## ScNbGe (space group P4/nmm), (001) surface
RPBE results
energy of oxygen adsorption with the revised Perdew–Burke–Ernzerhof (RPBE) functional: -1.65 eV